DFT results

Ba2PbF6 (No. 71); GGA-PBEsol; speed of sound (shear waves, polycrystal) 2.039 km s⁻¹; θ_D^el 257.4 K
SrIrRhO6 (P312); MACE-MPA-0 (machine-learned potential); speed of sound (shear waves, polycrystal) 2.235 km s⁻¹; θ_D^el 305.8 K
Y6Rh2Al5InGe4 (No. 38); PET-OMAD-S (machine-learned potential); speed of sound (shear waves, polycrystal) 3.197 km s⁻¹; θ_D^el 391.1 K
Zr4CoNiPt2 (No. 6); r²SCAN; speed of sound (shear waves, polycrystal) 2.039 km s⁻¹; θ_D^el 262.3 K
Rh8CoNi (No. 10); PET-OMat-S (machine-learned potential); speed of sound (shear waves, polycrystal) 3.377 km s⁻¹; θ_D^el 468.5 K
Mo3WCr9 (No. 160); PET-OMat-S (machine-learned potential); speed of sound (shear waves, polycrystal) 2.642 km s⁻¹; θ_D^el 376.8 K
Al4Sb3P (No. 215); PET-MAD-S 1.6 (machine-learned potential); speed of sound (shear waves, polycrystal) 2.840 km s⁻¹; θ_D^el 313.4 K
Cd2Zn3HgS5Te (No. 1); PET-OMat-S (machine-learned potential); speed of sound (shear waves, polycrystal) 2.095 km s⁻¹; θ_D^el 240.4 K
RbKGe2H6 (No. 6); PET-OMat-S+D3(BJ) (machine-learned potential); speed of sound (shear waves, polycrystal) 1.771 km s⁻¹; θ_D^el 226.4 K
K4Pd2H6BrCl (No. 44); PET-OMat-S (machine-learned potential); speed of sound (shear waves, polycrystal) 1.665 km s⁻¹; θ_D^el 201.3 K
VIn3Ga (No. 166); MACE-MPA-0 (machine-learned potential); speed of sound (shear waves, polycrystal) 2.245 km s⁻¹; θ_D^el 259.6 K
YSc5C2 (No. 12); r²SCAN; speed of sound (shear waves, polycrystal) 3.671 km s⁻¹; θ_D^el 442.8 K
BeCuSeTe (No. 9); PET-MAD-S 1.6 (machine-learned potential); speed of sound (shear waves, polycrystal) 1.780 km s⁻¹; θ_D^el 216.0 K
Cd2Ga8Sb8TeS (No. 6); PET-OMAD-S (machine-learned potential); speed of sound (shear waves, polycrystal) 2.061 km s⁻¹; θ_D^el 223.6 K
Sc5PBiAs3 (No. 44); PET-OMat-S (machine-learned potential); speed of sound (shear waves, polycrystal) 2.888 km s⁻¹; θ_D^el 343.3 K
La2PtAuGe4 (No. 2); PET-MAD-S 1.6 (machine-learned potential); speed of sound (shear waves, polycrystal) 1.710 km s⁻¹; θ_D^el 205.1 K
Ca4Zn3Cu3Al2 (No. 6); PET-MAD-S 1.6 (machine-learned potential); speed of sound (shear waves, polycrystal) 2.767 km s⁻¹; θ_D^el 343.2 K
GaFe3N4 (No. 215); MACE-MPA-0 (machine-learned potential); speed of sound (shear waves, polycrystal) 2.172 km s⁻¹; θ_D^el 331.0 K
Na3LiCu2As2 (No. 6); PET-MAD-S 1.6 (machine-learned potential); speed of sound (shear waves, polycrystal) 2.179 km s⁻¹; θ_D^el 267.9 K
BaSn2Ge (No. 121); r²SCAN; speed of sound (shear waves, polycrystal) 1.854 km s⁻¹; θ_D^el 198.6 K
Ba3Zn2Sn3Pb (No. 8); PET-OMAD-S (machine-learned potential); speed of sound (shear waves, polycrystal) 1.900 km s⁻¹; θ_D^el 197.1 K
Al4NP3 (No. 160); GGA-PBEsol; speed of sound (shear waves, polycrystal) 4.194 km s⁻¹; θ_D^el 534.7 K
Be2MgZnGe4N8 (No. 6); SevenNet-0 (machine-learned potential); speed of sound (shear waves, polycrystal) 4.344 km s⁻¹; θ_D^el 654.0 K
Ca3SnPb2Hg3O6Cl6 (No. 8); MACE-MPA-0 (machine-learned potential); speed of sound (shear waves, polycrystal) 1.620 km s⁻¹; θ_D^el 194.4 K